Calculated properties

crystal; space group; system; observed; functional; ionisation energy [eV]
(0 0 1) scheelite-type BaMoO4 surface; -; -; -; r2SCAN; 7.14
(1 0 0) SiO2 surface; I-42d, #122; -; SiO2 (amorphous): ionisation energy 9.4 eV; r2SCAN; 8.66
Y2Mg2Si2Te; P63/mmc; (0001) surface; -; r2SCAN+rVV10; 3.18
Zr2GeAsS4; P-3m1; (0001) surface; -; r2SCAN; 5.60
(1 0 2) LuHfTaN4 surface; P2_1/c, #14; -; -; r2SCAN; 4.09
Rb2Zn2BeSe4; Ibam; (123) surface; -; r2SCAN; 4.94
(1 1 0) m-LaVO4 surface; -; -; -; r2SCAN; 7.35
(2 0 -1) Sb2AsS2 surface; C2/m, #12; -; -; r2SCAN+D4; 4.51
(0001) B6O3N4 surface; P6_3/m, #176; -; -; r2SCAN; 6.46
(0 1 0) Sc2Se3 surface; Fddd, #70; -; -; r2SCAN; 5.61
(1 1 0) chalcopyrite CuAlS2 surface; -; -; -; r2SCAN+rVV10; 5.68
(1 1 0) BeGa2GeN4 surface; Pmn2_1, #31; -; -; r2SCAN; 6.18
AcVO4; P21/c; (110) surface; -; r2SCAN; 7.14
(10-12) NaRhS2 surface; P-3m1, #164; -; -; r2SCAN; 4.50
(10-10) MoO3 surface; P6_3/m, #176; -; MoO3 (Pnma): ionisation energy 9.5 eV; r2SCAN+U+rVV10; 8.36
(1 0 1) Y3SiN4F surface; I4/mcm, #140; -; -; r2SCAN; 4.65
(1 0 0) CaRh2O4 surface; Pnma, #62; -; -; r2SCAN; 2.35
Ca3Al2As2Se2; R-3m; (01-18) surface; -; r2SCAN+rVV10; 3.92
K2LiGdH6; Fm-3m; (111) surface; -; r2SCAN; 4.61
(1 0 0) CsRb2SeF surface; Pna2_1, #33; -; -; r2SCAN; 2.31
(1 0 0) As2SeS2 surface; P2_1/c, #14; -; -; r2SCAN+rVV10; 5.73
(2 0 -1) Al4SiO8 surface; C2/m, #12; -; -; r2SCAN; 8.50
orthorhombic ZnSiN2; Pna21; (110) surface; -; r2SCAN; 5.03
CdSnO3; R3c; (11-20) surface; -; r2SCAN; 6.75
(1 0 0) LaThSiO4N surface; P2_1/c, #14; -; -; r2SCAN; 4.23
(1 0 2) LiMg2InTe4 surface; I-42m, #121; -; -; r2SCAN+rVV10; 5.68
(1 1 1) NiCoO2 surface; C2/m, #12; -; -; r2SCAN; 4.80
KSiIO6; P312; (0001) surface; -; r2SCAN+rVV10; 5.26
(1 0 0) Ag2Te2O7 surface; Imma, #74; -; -; r2SCAN; 5.16
Sc3C2Cl; P-3m1; (0001) surface; -; r2SCAN+rVV10; 4.56
(1 0 0) Lu2O(CO3)2 surface; P4_2/m, #84; -; -; r2SCAN+rVV10; 7.40
(0 0 1) BaCa3Te2Se2 surface; P4/nmm, #129; -; -; r2SCAN+rVV10; 3.32